First-principles data

monoclinic Ti$_3$Sn$_2$Sb$_2$ (space group C2/m), (110) surface, film 8.0 angstroms in thickness by PBE+SOC → density of states within about 0.2 eV of the Fermi energy 0.928 states/eV per atom
rhombohedral CoAl (space group R-3m) by DFT (PBE) → V/N 12.4 A^3/atom
3R-WS$_2$ (space group R3m), two-dimensional structure, layer count 2 by PBE+D3(BJ) → cleavage energy 0.57 J/m2
C49 HfSi$_2$, (001) surface, film 5.5 angstroms in thickness by r2SCAN meta-GGA (remark: doubtful) → density of states within about 0.2 eV of the Fermi energy 0.413 states/eV per atom
hexagonal TaWN$_2$ (space group P-6m2), (11-20) surface, film 7.2 angstroms in thickness by DFT (PBEsol) → density of states within about 0.2 eV of the Fermi energy 0.430 states/eV per atom
rhombohedral Si$_7$CGe$_6$ (space group R3m), neutral Si vacancy (V$_{\mathrm{Si}}$) (site 3 of 7), supercell of 42 atoms by DFT (PBEsol) → mean outward relaxation of the nearest neighbours around the defect 0.452 Å, maximum atomic displacement in the host lattice 0.753 Å
NiSi, (001) surface slab, thickness ≈ 8 Å, Pd substituted for the outermost Ni by DFT (PBEsol) → mean NN distance 2.280 Å, z$_{max}$ − z$_{min}$ of the atomic positions 7.298 Å, distance from a substituted site to the nearest host atom in the film 2.404 Å
3C-SiC, (110) surface, 6.2-Å-thick slab passivated with hydrogen by PET-OMat-S+D3(BJ) (machine-learned potential) → surface energy γ relative to the bulk crystal and gas-phase H$_2$ 0.099 J/m2
IrNi7Ge2Si6 (space group Pm) by r2SCAN meta-GGA → density of states within about 0.4 eV of the Fermi energy 0.275 states/eV per atom
hexagonal NaPt$_3$B (space group P6/mmm), neutral B vacancy (V$_{\mathrm{B}}$), supercell of 30 atoms by WC → density of states within about 0.4 eV of the Fermi energy 0.359 states/eV per atom
NbWO4 (space group Cmmm), (100) surface, 7.0 Å film by r2SCAN meta-GGA → work function φ 5.32 eV
orthorhombic TiSiO$_4$ (space group Cmmm), (010) surface, film 6.3 angstroms in thickness by vdW-DF-cx → ionisation energy 7.77 eV
trigonal Sc$_2$AlN$_3$ (space group P-3m1) by DFT (PBE) → ω$_{max}$(Γ) of the simulation cell 685.7 1/cm
orthorhombic TaWTe$_4$ (space group Pmn2$_1$) by DFT (PBE) (remark: doubtful: it includes the strain energy of another functional's geometry) → formation energy -0.19 eV per atom
tetragonal AuCuBi (space group P4/nmm), (100) surface, film 10.5 angstroms in thickness by DFT (PBEsol) → work function φ 4.56 eV
Pt$_2$GeSi, (100) surface slab, film thickness ca. 10 Å, Miller indices {110} in the underlying tetragonal lattice, Sn substitution at the outermost Ge positions by DFT (PBEsol) → density of states within about 0.2 eV of the Fermi energy 0.247 states/eV per atom